First-principles data

At the r2SCAN level, monoclinic ruthenium nickel germanide (RuNiGe$_2$) (P2$_1$/m) shows a calculated band gap of 0.00 eV. At the r2SCAN level, an Al-for-Si substitution (Al$_\text{Si}$) (site 2 of 3) in trigonal NbSi$_3$C$_4$ (P3m1) (sublattice concentration 1/12) shows a lattice constant a of 3.152 Å, a lattice constant c of 10.61 Å, a mean distance from the doped site to its 4 nearest neighbours of 1.995 Å and a change in volume per atom of 1.066 %. At the PET-OMat-S (machine-learned potential) level, a neutral vacant Nb site (Va$_\text{Nb}$) in rhombohedral ordered Ta$_{0.5}$Nb$_{0.5}$C (R$\bar{3}$m) (32-atom cell, chemical potentials of the pure elements) shows a defect formation energy of 3.90 eV. According to r2SCAN, a sheet of TiSeS (remark: doubtful: it includes the strain energy of another functional's geometry) has an energy of mixing from TiS2 and TiSe2 as such sheets of -4.164 meV/atom.